Computed values

Ag1 Hf1 W1 in P4/nmm / PBEsol / elastic tensor component C33: 215.3 GPa / elastic tensor component C44: 87.29 GPa / Poisson's ratio (Hill): 0.314 / longitudinal wave speed cL in a polycrystal: 4.319 km/s / polycrystalline transverse sound velocity: 2.248 km/s / Debye temperature from elastic constants: 288.5 K
CaH2Se2 in P-3m1 / r2SCAN+rVV10 / elastic tensor component C33: 22.39 GPa / elastic tensor component C44: 10.55 GPa / Poisson's ratio (Hill): 0.296
TlSbTe2 in R3m / r2SCAN / elastic tensor component C33: 46.97 GPa / elastic tensor component C44: 16.17 GPa / Poisson's ratio (Hill): 0.277 / longitudinal wave speed cL in a polycrystal: 2.692 km/s / polycrystalline transverse sound velocity: 1.496 km/s / Debye temperature from elastic constants: 152.1 K
Al1 S3 Y4 in I4/mmm / r2SCAN / elastic tensor component C33: 190.8 GPa / elastic tensor component C44: 36.41 GPa / Poisson's ratio (Hill): 0.233 / longitudinal wave speed cL in a polycrystal: 5.814 km/s / polycrystalline transverse sound velocity: 3.429 km/s / Debye temperature from elastic constants: 399.3 K
C2 Hf3 Te2 Zr1 in P3m1 / r2SCAN / elastic tensor component C33: 288.4 GPa / elastic tensor component C44: 113.1 GPa / Poisson's ratio (Hill): 0.220 / longitudinal wave speed cL in a polycrystal: 5.172 km/s / polycrystalline transverse sound velocity: 3.099 km/s / Debye temperature from elastic constants: 391.5 K
Al1 B1 P2 in R3m / r2SCAN / elastic tensor component C33: 292.6 GPa / elastic tensor component C44: 60.73 GPa / Poisson's ratio (Hill): 0.227 / Vickers hardness (empirical model): 11.28 GPa / longitudinal wave speed cL in a polycrystal: 9.022 km/s / polycrystalline transverse sound velocity: 5.361 km/s
Li3NbO8 in I-42m / PBEsol / elastic tensor component C33: 67.86 GPa / elastic tensor component C44: 16.18 GPa / Poisson's ratio (Hill): 0.272 / longitudinal wave speed cL in a polycrystal: 5.390 km/s / polycrystalline transverse sound velocity: 3.015 km/s / Debye temperature from elastic constants: 456.0 K
B1 Cd3 N3 in P4/mmm / PBEsol / elastic tensor component C33: 175.0 GPa / elastic tensor component C44: 20.70 GPa / Poisson's ratio (Hill): 0.378 / longitudinal wave speed cL in a polycrystal: 4.788 km/s / polycrystalline transverse sound velocity: 2.119 km/s / Debye temperature from elastic constants: 300.6 K
CdHgZnTe3 in P3m1 / r2SCAN / elastic tensor component C33: 77.74 GPa / elastic tensor component C44: 14.39 GPa / Poisson's ratio (Hill): 0.329 / longitudinal wave speed cL in a polycrystal: 3.178 km/s / polycrystalline transverse sound velocity: 1.603 km/s / Debye temperature from elastic constants: 167.0 K
Al1 Pd2 Y1 in P6₃/mmc / HSE06 / elastic tensor component C33: 147.8 GPa / elastic tensor component C44: 36.11 GPa / Poisson's ratio (Hill): 0.360 / longitudinal wave speed cL in a polycrystal: 4.579 km/s / polycrystalline transverse sound velocity: 2.139 km/s / Debye temperature from elastic constants: 269.8 K
Pt6InAl in P4/mmm / PBEsol / elastic tensor component C33: 320.8 GPa / elastic tensor component C44: 103.2 GPa / Poisson's ratio (Hill): 0.345 / longitudinal wave speed cL in a polycrystal: 4.419 km/s / polycrystalline transverse sound velocity: 2.150 km/s / Debye temperature from elastic constants: 290.1 K
Cd5 Sc4 Zr1 in P4/mmm / HSE06 / elastic tensor component C33: 96.39 GPa / elastic tensor component C44: 69.88 GPa / Poisson's ratio (Hill): 0.283 / longitudinal wave speed cL in a polycrystal: 4.500 km/s / polycrystalline transverse sound velocity: 2.475 km/s / Debye temperature from elastic constants: 293.4 K
Au6 Pd1 Sn1 in I4/mmm, lattice fixed to that of PdAu₆Ga / r2SCAN / elastic tensor component C33: 212.0 GPa / elastic tensor component C44: 53.19 GPa / Poisson's ratio (Hill): 0.406 / longitudinal wave speed cL in a polycrystal: 3.672 km/s / polycrystalline transverse sound velocity: 1.460 km/s / Debye temperature from elastic constants: 191.9 K
Mo1 N5 Ti4 in I4/mmm / PBEsol / elastic tensor component C33: 666.2 GPa / elastic tensor component C44: 119.0 GPa / Poisson's ratio (Hill): 0.272 / longitudinal wave speed cL in a polycrystal: 9.242 km/s / polycrystalline transverse sound velocity: 5.173 km/s / Debye temperature from elastic constants: 812.1 K
Pd3 Se2 in R32 / rev-vdW-DF2 / elastic tensor component C33: 146.4 GPa / elastic tensor component C44: 28.98 GPa / Poisson's ratio (Hill): 0.359 / longitudinal wave speed cL in a polycrystal: 4.045 km/s / polycrystalline transverse sound velocity: 1.895 km/s / Debye temperature from elastic constants: 237.2 K
He (helium) in P6₃/mmc, external pressure of 1.5 GPa / rVV10 / elastic tensor component C33: 15.43 GPa / elastic tensor component C44: 2.84 GPa / Poisson's ratio (Hill): 0.324